DFT results

1. trigonal HgAs₂O₆ [No. 162]: DFT-r2SCAN density 7.15 g/cm3, formation energy with respect to competing phases -60 meV atom⁻¹, atomisation energy per atom 3.69 eV atom⁻¹
2. Fe6AlGe [P4/mmm]: DFT-r2SCAN density 7.44 g/cm3, formation energy with respect to competing phases 5 meV atom⁻¹, atomisation energy per atom 4.56 eV atom⁻¹, DOS(EF) 0.43 per eV per atom
3. NiBe [Pm-3m]: DFT-r2SCAN density 6.48 g/cm3, atomisation energy per atom 4.69 eV atom⁻¹, DOS(EF) 0.535 per eV per atom [experimental value: density = 6.25 g/cm³ (B2)]
4. tetragonal strontium samarium cobalt oxide SrSmCoO₄ [No. 107]: r²SCAN+U density 7.04 g/cm3, formation energy with respect to competing phases 0 meV atom⁻¹
5. MnPd15Se32 [P-1]: DFT-r2SCAN density 6.88 g/cm3, formation energy with respect to competing phases 19 meV atom⁻¹, atomisation energy per atom 3.36 eV atom⁻¹
6. tetragonal Ca-Al compound CaAl₄ [No. 139]: DFT-r2SCAN density 2.35 g/cm3, formation energy with respect to competing phases 1 meV atom⁻¹, atomisation energy per atom 3.52 eV atom⁻¹, DOS(EF) 0.28 per eV per atom [experimental value: CaAl4 (phase not stated): density = 2.33 g/cm³ (X-ray density)]
7. monoclinic PbZnB₂O₅ [No. 5]: r²SCAN+rVV10 density 5.77 g/cm3, atomisation energy per atom 5.64 eV atom⁻¹
8. CaGe4O9 [C2]: DFT-r2SCAN density 4.65 g/cm3, formation energy with respect to competing phases 27 meV atom⁻¹, atomisation energy per atom 5.14 eV atom⁻¹ [experimental value: CaGe4O9 (hexagonal): density = 4.61 g/cm³]
9. monoclinic Zn₃TeSe₂ [No. 9]: r²SCAN+rVV10 density 5.50 g/cm3, formation energy with respect to competing phases 14 meV atom⁻¹, atomisation energy per atom 2.88 eV atom⁻¹
10. tetragonal strontium palladium molybdenum oxide Sr₈Pd₂₃MoO₃₂ [No. 119]: DFT-HSE06 density 7.86 g/cm3, formation energy with respect to competing phases 78 meV atom⁻¹
11. LaSc2Te4 [Cmcm]: r²SCAN+rVV10 density 5.86 g/cm3, formation energy with respect to competing phases 33 meV atom⁻¹, atomisation energy per atom 4.81 eV atom⁻¹, DOS(EF) 0.47 per eV per atom
12. AlB2-type ScZn₂: DFT-r2SCAN density 5.69 g/cm3, formation energy with respect to competing phases -32 meV atom⁻¹, atomisation energy per atom 2.73 eV atom⁻¹, DOS(EF) 0.55 per eV per atom